Calculated properties

formula  space group  case  functional  minimum optical phonon frequency ω_min at the Γ point (imaginary modes negative) [cm⁻¹]
HgZn3Se2Te2  No. 160  -1% uniaxial strain along [1-100]  r²SCAN  19.03